DFT results

- 4H-silicon carbide (P6<sub>3</sub>mc, no. 186), vanadium replacing silicon, 4H polytype, quasi-cubic (k) Si site, charge -1, 2 unpaired electrons, no free-carrier scattering, 1e20 defects/cm³, averaged over directions: HSE06 (partly with r²SCAN force constants) + T-matrix and Boltzmann transport (remark: the same calculation in r2SCAN missed its lab check on dopants that give free carriers; leaves out scattering by the defect's spin or reorientation; from a small supercell, whose images affect the defect strongly) κ<sub>lat</sub> at 300 K with the defects modeled as pure mass disorder 332 W/(m K)
- hydrogenated amorphous silicon carbonitride (SiCN:H) with 21% H (modelled as Si46N32C26H28), one triplet O2 molecule, at one cell's bottleneck, in a ring of 8 Si, 4 C and 4 N atoms, centred 1.68 Å from the nearest atom of the undisturbed glass, closest contact O to H 1.87 Å: PBE0-D3(BJ) on r²SCAN+rVV10 geometries (remark: not checked against measurements; the glass is a bond-switching model; the search can miss sites where the gas takes an electron or reacts; for the intact gas, which may also react with the glass) permeation barrier (highest point on the lowest-barrier path through the glass, relative to the free gas) 1.29 eV, percolation barrier for diffusion through the glass, measured from the deepest site 1.53 eV
- gas-phase ligand exchange Cu(Me-amd) + BH3 → CuH + BH2N(C(CH3)(NCH3))(CH3), Me-amd: N,N'-dimethylacetamidinate: ωB97X-D3(BJ) length of the newly formed Cu–H bond in the first product 1.49 Å, Mayer bond order (MBO) of the newly formed Cu–H bond in the first product 1.02, first product's Hirshfeld charge on copper 0.20 e, B-N bond length in the second product (bond formed by the reaction) 1.60 Å, B-N Mayer BO (bond formed, product 2) 1.62, Hirshfeld charge at the B center of the second product 0.03 e
- pristine rutile TiO<sub>2</sub>(110), surface O atom (bonded to 2 Ti; level with the surface's top heavy atom; one of 6 alike): r²SCAN ΔSCF on r²SCAN+rVV10 geometries vacuum-referenced O 1s core-level binding energy calibrated against one experimental peak 535.33 eV, ΔE<sub>B</sub>(O 1s) relative to the substrate line -0.72 eV, initial-state term of ΔE<sub>B</sub>(O 1s) relative to the substrate line -0.78 eV, final-state component of the O 1s CLS (referenced to the substrate line) 0.06 eV
- one Cr atom on free-standing monolayer 1T-PtSe2 with two Se vacancies, one in each face and as close as they can be, where it lands: r²SCAN+rVV10 (remark: this method missed its lab check) atom–sheet distance, measured from the sheet's mid-plane 1.35 Å
- the reaction SiCl3OC(CH3)(CHC(CH3)(O))* → acac* + SiCl3* on Si-terminated MnP-type RhSi(011) (axes b < a < c), acac: acetylacetonate: optB88-vdW//rev-vdW-DF2 (remark: the same calculation in rev-vdW-DF2 missed its lab check) transition-state energy relative to the gas-phase reactant -0.60 eV
- amorphous oxide of Ga and Zn in the atomic ratio 5:1, O atom (bonded to 3 Ga; 2.50 Å from the defect) at an O vacancy holding one H (charge -1; as H on metal; the missing O was bonded to 2 Ga and 1 Zn; nearest metals Ga at 1.2 Å, Ga at 1.8 Å, Zn at 2.5 Å, Ga at 3.3 Å and Ga at 3.3 Å): DFT (r2SCAN) (remark: not checked against measurements; a learned potential made the glass; metals trap two of the electrons, and in HSE06 such forms are almost never as stable as charge +1; without the cell's charged background, about 0.2 eV higher per unit of positive charge; with the core hole its sign may differ) ΔE<sub>B</sub>(O 1s, initial state) with respect to the pristine-film O average -0.68 eV, O 1s binding energy shift in the initial-state approximation, relative to the same atom without the defect -0.38 eV
- (110) surface of silicon with every outermost atom terminated by a single hydrogen atom, etch step F2(g) → F (on the site's neighbour H) + F (on the site's own Si), with the surface's Si-H parted, which frees HF (the first reaction of F2 near the Si-Si back bond of (*Si)(*SiH)2SiH), 1.25 nm² cell: r²SCAN+rVV10 (remark: its k-points omit Γ, so the gap may be too wide) E<sub>HOMO</sub> − E<sub>vac</sub> of the slab before reaction -5.31 eV, vacuum-aligned LUMO level of the starting slab -3.23 eV
- polar orthorhombic ZrO<sub>2</sub> with Si substituting for 6.25% of the cations, (001) film at -2% biaxial strain, one quasi-random Zr30Si2O64 cell: HSE06 on r²SCAN+rVV10 geometries (remark: not checked against measurements) calculated bandgap (counting any defect levels) 5.3 eV
- AlN (aluminum nitride) (P6<sub>3</sub>mc, no. 186), ordered Sc-for-Al substitution (1 per 2 Al sites), wurtzite structure, neutral AlScN2 cell of symmetry P3m1, Sc fills whole (0001) planes, in shear on (10-10) along [-12-10], other stresses relaxed: DFT (r2SCAN) length of the most stretched Al–N bond at 16.5% shear strain 2.049 Å, length of the most stretched Al–N bond at 17.5% shear strain 2.052 Å, length of the most stretched Al–N bond at 19.2% shear strain 2.057 Å, length of the most stretched Al–N bond at 21% shear strain 2.062 Å
- ion-pair dissociation channel e⁻ + HSCH<sub>2</sub>CH<sub>2</sub>SH → CH<sub>2</sub>SH⁻ + CH<sub>2</sub>SH⁺ + e⁻ (gas phase), parent molecule: 1,2-ethanedithiol: ωB97M-V//ωB97X-D3(BJ) (remark: not checked against measurements) thermochemical threshold E<sub>th</sub>(0 K) 10.24 eV
- gaseous NbF2, name: niobium difluoride: ωB97X-D3(BJ) harmonic normal-mode frequency no. 1 of 3 counted from the lowest 78 cm⁻¹, harmonic normal-mode frequency no. 2 of 3 counted from the lowest 642 cm⁻¹, harmonic normal-mode frequency no. 3 of 3 counted from the lowest 677 cm⁻¹
- gaseous bis(ethylcyclopentadienyl)ruthenium (Ru(EtCp)2), Ru atom (bonded to 10 C), isolated molecule: RPBE ΔSCF on r²SCAN+rVV10 geometries (remark: its lab check passed, but lacked some of these elements; less sure for a transition metal in a compound) core-level Ru 3d5/2 binding-energy shift (relative to Ru bonded to 10 C in gaseous RuCp2) -0.29 eV
- low-density a-InGaZnO<sub>4</sub> model with ρ = 4.75 g·cm⁻³, O atom (bonded to 1 In and 3 Ga; to 1 In and 2 Ga without the defect; 2.81 Å from the defect) at an O vacancy holding one H (charge -1; as H on metal; the missing O was bonded to 2 In, 1 Ga and 1 Zn; nearest metals Zn at 2.1 Å, Ga at 2.2 Å, In at 2.6 Å, Ga at 3.2 Å and In at 3.2 Å): DFT (r2SCAN) (remark: such values missed their lab check; a learned potential made the glass; it may ionize in a larger cell; metals trap two of the electrons, and in HSE06 such forms are almost never as stable as charge +1; includes a lasting rearrangement of the glass) oxygen-17 quadrupolar coupling C_Q 2.60 MHz, EFG tensor asymmetry 0.63
- a-Al<sub>2</sub>O<sub>3</sub> slab with 7.2 surface OH per nm², reaction O-H* + MoO2Br2 → O-MoO2Br* + HBr at a full inhibitor layer of (dimethylamino)trimethylsilane (bound by SiMe3(NMe2) + H* → SiC3H9* + C2H7N; 2.7 per nm²), less one molecule per cell,, 1.11 nm² cell, gas at 10 Pa: transition-state theory on rev-vdW-DF2//r²SCAN+rVV10 (remark: not checked against measurements; one patch of a glass that a learned potential made; the slab has a lower form; with estimated vibrations) Arrhenius activation energy of the reaction from the adsorbed state at 400 °C 0.64 eV, log k (base 10, k in s⁻¹) for the surface reaction from the adsorbed state at 400 °C 8.5, log10 of the reverse rate constant in s⁻¹ at 400 °C 12.3, activation energy from the local Arrhenius slope for gaseous product desorption at 400 °C 0.25 eV, log10[k<sub>des</sub>(product) (s⁻¹)] at 400 °C 12.9, log10 of the reaction probability at 400 °C -0.3
- Ti at the Σ7 (21-30)[0001] STGB in hcp Ru, substituting for Ru, 3.28 solute atoms per nm²: DFT (r2SCAN) shortest titanium-ruthenium distance 2.69 Å, Bader charge on the titanium solute 1.49 e, change in grain boundary normal expansion with respect to the clean boundary 0.06 Å
- decomposition of adsorbed Al(C<sub>2</sub>H<sub>5</sub>)<sub>2</sub>I to adsorbed Al(C<sub>2</sub>H<sub>5</sub>)I and adsorbed C<sub>2</sub>H<sub>5</sub> on Al/Sc-terminated Al<sub>3</sub>Sc(111): harmonic transition-state theory on RPBE//rev-vdW-DF2 log10 of the reverse rate constant in s⁻¹ at 300 °C, per site at unit coverages 6.4, log10 of the probability of reaction per surface impingement from the gas at 300 °C -6.5
- isolated neutral As–Au diatomic system, lowest electronic state found, positive if the Au end is positive: scalar-relativistic r²SCAN dipole moment μ at an interatomic distance of 1.4 Å 0.40 D, dipole moment μ at an interatomic distance of 1.5 Å 0.70 D, dipole moment μ at an interatomic distance of 1.6 Å 0.91 D, dipole moment μ at an interatomic distance of 1.8 Å 1.15 D, dipole moment μ at an interatomic distance of 2 Å 1.15 D, dipole moment μ at an interatomic distance of 2.2 Å 0.97 D
- methylated amorphous SiO<sub>2</sub> with 2.8 Si-CH<sub>3</sub>/nm² and 1.4 OH/nm² (model of SiOCH), reaction O-[C4H12NSi]* + HfCl4 → O-HfCl3* + [C4H12NSi]Cl at a full inhibitor layer of bis(dimethylamino)dimethylsilane (bound by SiMe2(NMe2)2 + H* → SiC4H12N* + C2H7N; 0.7 per nm²), 1.45 nm² cell, gas at 10 Pa: transition-state theory on ωB97M-V//r²SCAN+rVV10 (remark: not checked against measurements; one patch of a glass that a learned potential made; the slab may have a lower form; with estimated vibrations) log k (base 10, k in s⁻¹) for the surface reaction from the adsorbed state at 250 °C -3.1
- aqueous Si-O scission with F⁻ as the etching species (SiF<sub>3</sub>-OSi(OSiH<sub>3</sub>)<sub>3</sub> cluster for SiO<sub>2</sub>), 3 further explicit waters, etchant at 1 mol/L, associative path: LC-ωPBE-D3(BJ)/SMD//B3LYP-D4 (remark: this method missed its lab check) ΔG(TS4) vs. separated reactants (Si–O cleavage, 25 °C) 1.8 kJ mol⁻¹, ΔG of the product complex vs. separated reactants (25 °C) -25.3 kJ mol⁻¹
- BCC Mo(110)/BCC Mo(110) contact with a cubic (B1) TaN(001) interlayer 4 atomic layers thick, listed from the bottom up, matched at 7:5:7 surface cells, strained by up to 0.9%, each crystal's close-packed rows turned from the last one's by 9° then 9°: DFT (r2SCAN) (remark: an idealized interface) interplanar separation across the TaN/upper Mo interface 2.51 Å, nearest-neighbor N-Mo distance (shortest) across the upper TaN/Mo interface 2.28 Å, nearest-neighbor Ta-Mo distance (shortest) across the upper TaN/Mo interface 2.53 Å
- clean Si(001)-(2×1) with a single subsurface Ga dopant atom just under the site, reaction SiH3CH3(g) → SiH2CH3* + H* (dissociative adsorption) at the two atoms of one dimer (bare Si and bare Si), 2.36 nm² cell: transition-state theory on r²SCAN+rVV10 (remark: this method missed its lab check on barriers) log10(k/s⁻¹) from the adsorbed state at 800 °C 10.6, log10(k/s⁻¹) from the adsorbed state at 1000 °C 10.9
- gaseous PtCl2(CO), name: carbonyldichloroplatinum: ωB97M-V//ωB97X-D3(BJ) (remark: not checked against measurements) vertical IE 10.06 eV, adiabatic ionization energy 9.89 eV, vertical first electron affinity 2.51 eV, adiabatic electron affinity (EA_a) 3.18 eV, anion vertical electron detachment energy (VEDE) 3.75 eV
- bare Mo(110) surface, reaction F* + SiMe3* → SiMe3F (ligand's removal by a reducing agent's fragment; following SiMe3F → SiMe3* + F*; the grafted Si is bonded to three Mo of the surface), 1.12 nm² cell: rev-vdW-DF2//r²SCAN+rVV10 (remark: not checked against measurements) activation barrier 1.27 eV, ΔE‡_rev (adsorbed products) 0.68 eV, overall energy barrier including desorption (largest rise from any state to a later one) 1.27 eV